CCSD(T)//ωB97X-D3(BJ) predicts that the gas-phase dissociative ionization e⁻ + ZnH(OMe) → Zn(OMe) + H⁺ + 2 e⁻ (remark: not checked against measurements) has a thermochemical reaction threshold ΔE(0 K) of 17.07 eV.